Simulation summary

Q: What does DFT (PBE) give for TaW2N3 (space group P-62c, No. 190) (+1.2% biaxial strain parallel to (0001))?
A: The volume is 11 Å³ per atom.

Q: What does DFT (PBEsol) give for Pb3ZrSn2O9 (space group Pmm2, No. 25) (+1% biaxial strain parallel to (001))?
A: The volume is 14 Å³ per atom.